Calculated properties

Ta2MoAlN2 (P21/m), Zr substituting for Ta (site 1 of 2), 1 in 8 by HSE06 hybrid DFT → substitution energy -1.47 eV
In2Al2PSb3 (P1), Te substituting for Sb (site 1 of 3), 1 in 12 by SevenNet-l3i5 (machine-learned potential) → substitution energy -0.26 eV
rhombohedral Sb2 Sn1 Te4 (R-3m), Hf_Sn center, site fraction 1/4 by vdW-DF3-opt1 (remark: doubtful: it includes the strain energy of another functional's geometry) → substitution energy -0.13 eV
Mo3VS6Se2 (Imm2), Te substituting for Se, 1 in 4 by rVV10 → substitution energy 0.73 eV
MgScAu2Si2 (Amm2), Al substituting for Si, 1 in 8 by r²SCAN+SOC (remark: doubtful: it includes the strain energy of another functional's geometry) → substitution energy 0.16 eV
monoclinic La1 Nb1 O6 Ti1 (C2), F_O center (site 2 of 6), site fraction 1/24 by r²SCAN+D3(BJ)-ATM (remark: doubtful: it includes the strain energy of another functional's geometry) → substitution energy 0.14 eV
orthorhombic Co2 Fe1 Sb2 Sc1 (Pmn21), Cu_Co center (next to 1 Fe, 4 Sb and 3 Sc), site fraction 1/8 by r2SCAN meta-GGA → substitution energy -0.12 eV
wurtzite InP (P63mc), As substituting for P, 1 in 18 by HSE06 hybrid DFT (remark: doubtful: it includes the strain energy of another functional's geometry) → substitution energy -0.01 eV